Computed values

rhombohedral Hf3MnCo8 [R3m, No. 160], neutral Vac_Co, Co-rich by r2SCAN -> formation energy 2.05 eV